Simulation summary

Compound, Symmetry, Theory, Remark, Energy of mixing from K2OsO2Cl4 and K2OsO2Br4 in the I4/mmm structure [meV/atom]
K2OsO2Br2Cl2, Fmmm, DFT (PBEsol), doubtful: the cell and its end members may not have kept one structure, 1.236